PbMo6Se8 Chevrel phase: calculated and measured properties

Debye temperature. Calculations give 214 K with r²SCAN. Measurements give 294 K.

Band gap. Calculations give 0.00 eV with r2SCAN+rVV10, 0.00 eV with r²SCAN and 0.00 eV with HSE. Experiment gives 0 eV (Chevrel phase, a metal, no gap).